DFT results

compound	case	method	remark	⁹¹Zr isotropic hyperfine coupling constant [MHz]
monoclinic ZrO₂	oxygen self-interstitial, charge +1, spin 1/2, about C1 symmetry, nucleus: Zr with 8 O at 2.05 to 2.79 Å, 2.79 Å from the atom with the most spin	PBEsol on HSE06 geometries	this charge is never the stable one; the isotropic part is numerically unsure by about 3 MHz; the isotropic part lacks core polarization	-4.64